Computed values

PW91 predicts that ordered Rb0.5K0.5Cl in P4/mmm, tetragonal has a calculated band gap E_g of 5.00 eV.

PBE+D3(BJ) gives W3ReS4Se4 in P3m1, trigonal (-1% biaxial strain in the (0001) plane) a density of electronic states g(E) within roughly 0.4 eV on either side of the Fermi level of 0.216 states/eV per atom, a ΔE vs. the undeformed cell of 2.657 meV per atom and a ⟨σ_∥⟩ (tension positive) of -2.290 GPa.